Calculations on Ni on the Ca site in K2NiF4-type Ca2SiO4 (10% Ni-doped) with HSE06 yield a cell length a of 3.543 Å, a lattice parameter c of 11.63 Å, a mean distance between the dopant and its 9 nearest neighbours of 2.468 Å and a volume change per atom of -1.272 %.

Calculations on orthorhombic In3Ga3PSb5 (Pmm2) with r²SCAN+SOC yield a density of states N(E) averaged over approximately EF ± 0.4 eV of 0.039 states/eV per atom.

With HSE06, we obtain for neutral Zr on the Ag site in tetragonal Zr5Ag (P4/mmm) (24-atom simulation cell) a density of states N(E) averaged over approximately EF ± 0.4 eV of 0.987 states/eV per atom.

Calculations on rhombohedral Zr3Mo3N4 (R32) with r2SCAN yield a cell length a of 5.296 Å and a lattice parameter c of 15.71 Å.

With HSE06, we obtain for Li on the Hf site in tetragonal Co2HfSi2 (I4/mmm) (1-in-5 replacement) a density of states N(E) averaged over approximately EF ± 0.4 eV of 0.267 states/eV per atom.

Calculations on orthorhombic BaSrNiH4 (Cmcm) with PBE0 (remark: doubtful: it includes the strain energy of another functional's geometry) yield a mixing energy relative to Sr2NiH4 and Ba2NiH4 in the I4/mmm structure of 7.020 meV/atom.

With N12, we obtain for Cu on the Ni site in cubic La6NiSn2 (Fm-3m) (1-in-4 replacement) a density of states N(E) averaged over approximately EF ± 0.4 eV of 1.304 states/eV per atom.

Calculations on a neutral La vacancy (next to 2 N) in orthorhombic La4NP2Bi (Cmcm) (relative to the pure elements, supercell of 32 atoms) with mBEEF (remark: doubtful: it includes the strain energy of another functional's geometry) yield a defect formation energy of 5.48 eV.

With r2SCAN, we obtain for orthorhombic ordered ZrTe0.5Se0.5 (Pmc21) (remark: doubtful: the cell and its end members may not have kept one structure) a mixing energy relative to ZrTe and ZrSe in the Pnma structure of 42.19 meV/atom.

With r2SCAN, we obtain for In on the Au site in A15 Nb3Au (1-in-8 replacement) a substitution energy E_sub of 0.25 eV.

Calculations on the (110) surface plane of orthorhombic MgZn2Te3 (Cmc21) (12.8 Å thin film) with PBEsol yield a conduction band minimum below the vacuum level of 3.43 eV.

With MACE-MPA-0 (machine-learned potential), we obtain for triclinic LiSn2Cl5 (P1) a mean atomic volume of 30.1 A^3/atom.

With N12, we obtain for Ni on the Mn site in tetragonal BaSrMn2O5 (P4/mmm) (1-in-8 replacement) (remark: not the ground state; doubtful: it includes the strain energy of another functional's geometry) a substitution energy E_sub of 1.41 eV.

With r2SCAN, we obtain for monoclinic MgCd3Zn2Te3Se3 (Cm) an electron band mass of 0.12 m0.

With BLYP, we obtain for N substituting for O (site 1 of 2) in Ba2Ir3O9 (I23) (1 in 18) (remark: doubtful: it includes the strain energy of another functional's geometry) a substitution energy E_sub of 2.75 eV.

Calculations on a neutral Zn vacancy in trigonal Mg2ZnSb2 (P3m1) (relative to the pure elements, supercell of 45 atoms) with MS-PBEl (remark: doubtful: it includes the strain energy of another functional's geometry) yield a defect formation energy of 0.61 eV.